## In3VNb2Hf6 (Cmmm, No. 65)
PET-OMat-S (machine-learned potential) results
Voigt–Reuss–Hill shear modulus: 40.65 GPa
Hill-averaged Young's modulus: 108.1 GPa
ν (Hill average): 0.330
longitudinal sound velocity v_l (polycrystalline): 3.818 km/s
polycrystalline shear wave velocity: 1.923 km/s
Debye temperature from elastic wave velocities: 233.4 K